Computed values

amorphous SiO2 surface with an OH density of 4.1 nm⁻², reaction OH* + EtOH → OEt* + H2O (EtOH = ethanol), 1.45 nm² supercell, gas pressure 10 Pa
functional: transition-state theory on ωB97M-V//r2SCAN+rVV10
remark: r2SCAN+rVV10 missed its lab check on sticking probabilities; a higher saddle may lie on the way; one patch of a glass that a learned potential made; the saddle covers only part of the step; the slab has a lower form
log10 of the net turnover frequency in s⁻¹ at 150 °C, neglecting competing reactions: -6.4
log10 of the net turnover frequency in s⁻¹ at 250 °C, neglecting competing reactions: -5.4
log10 of the net turnover frequency in s⁻¹ at 350 °C, neglecting competing reactions: -4.7
log10 of the net turnover frequency in s⁻¹ at 450 °C, neglecting competing reactions: -4.2